zirconium-doped, cation-deficient Al0.75Sc0.25N, hexagonal BN-like polymorph with planarity enforced, 6.25% dopant and 2.08% compensating vacancies on cation sites, on a wurtzite-phase (0001) template at -2% epitaxial strain, single quasirandom Al32Sc12Zr3N48 supercell by r2SCAN (remark: not checked against measurements) => a lattice parameter 3.213 angstrom, cell parameter c 4.653 angstrom
monoclinic hafnium(IV) oxide, Sr_{Hf}–Si_{Hf} pair, ground-state structure at each charge state q by HSE06 (remark: not checked against measurements) => ΔEf (q = -2, EF = E_VBM) at a hydrostatic volume change ΔV/V0 = -1.5% 267 meV, ΔEf (q = -2, EF = E_VBM) at a hydrostatic volume change ΔV/V0 = +1.5% -247 meV, E_form(ε_biax = -2%) − E_form(ε_biax = 0), (001) plane, q = -2, EF = EV 424 meV, E_form(ε_biax = +2%) − E_form(ε_biax = 0), (001) plane, q = -2, EF = EV -482 meV, ΔE^f (q = -2, EF = Ev, σ ∥ [100], ε = -1%) 208 meV, ΔE^f (q = -2, EF = Ev, σ ∥ [100], ε = +1%) -218 meV
Si0.5Ge0.5(100)(2×1) with two H per dimer (one on each atom), etch step (*Si)Ge(OH)3 + H2O(g) + H2O(g) → *SiH + Ge(OH)4(g) + H2O(g) (H2O breaking the last Ge-Si back bond, with a second H2O as the proton's relay; once the site has reacted with 2 H2O), scission of the 2.39 Å bond at the Ge with starting bonds Ge-O 1.78, 1.79, 1.80 Å and Ge-Si 2.39 Å, in-plane cell area 1.22 nm² by RPBE//r2SCAN+rVV10 (remark: r2SCAN+rVV10 missed its lab check on barriers; a lower path may exist; one random arrangement of the alloy) => barrier height ΔE‡ above the adsorbed pre-reaction complex 2.02 eV, relative TS energy (separated reactants = 0) 1.53 eV, overall barrier height (greatest energy of any state above any preceding one, desorption steps included) 2.02 eV
zincite (zinc monoxide), Na_{Zn}–Cu_{Zn} pair, charge 0, spin 1, about Cs symmetry, nucleus: Zn with 4 O at 1.95 to 2.04 Å, 3.23 Å from the atom with the most spin, mean of 2 alike by r2SCAN on HSE06 geometries => eQV_zz/h (⁶⁷Zn) 11.1 MHz, spin-up minus spin-down electron count in the atom's Voronoi cell 0.008 electrons
gaseous GaH(NMe2), name: (dimethylamido)hydridogallium by binary-encounter-Bethe (BEB) theory on G0W0 levels//ωB97X-D3(BJ) (remark: not checked against measurements) => ionization rate constant Kiz for Maxwellian electrons at Te = 2 eV 6.4e-16 m³/s, ionization rate constant Kiz for Maxwellian electrons at Te = 3 eV 3.9e-15 m³/s, ionization rate constant Kiz for Maxwellian electrons at Te = 5 eV 2e-14 m³/s, ionization rate constant Kiz for Maxwellian electrons at Te = 10 eV 9.4e-14 m³/s
atomic P adsorbed on Mo/Si-terminated tetragonal MoSi2(110) by r2SCAN+rVV10//rev-vdW-DF2 (remark: the same calculation in rev-vdW-DF2 missed its lab check) => ΔEf [PH3(g)/H2(g) reference] -1.82 eV
rhombohedral perovskite lanthanum aluminium oxide, Cu_{Al} center, M_tot = 0 μ_B at q = +2, M_tot = 1 μ_B at q = +1 by HISS + one-dimensional multiphonon theory with HSE06 coupling (remark: the spin is unsure; a lower electronic state was found; such values missed their lab check badly, and real capture can be far faster) => direct MPE hole capture cross section at room temperature (initial charge +1) 1.2e-18 cm²
ordered Ga0.75Al0.25P (P-43m, #215), Pt_{Ga} center, ordered phase of the alloy by r2SCAN with HSE06 band edges => ZPL (h⁺ capture at q = -1) 1.17 eV, relaxation energy for hole capture in charge state -1 0.22 eV, mean phonon energy ħω for hole capture at q = -1 29 meV, lower bound on the Huang–Rhys factor S for hole capture in charge state -1 7.8, crossing-point barrier for nonradiative multiphonon hole capture by the center in charge state -1 1.02 eV, emission linewidth at room temperature for hole capture by the -1 charge state 0.26 eV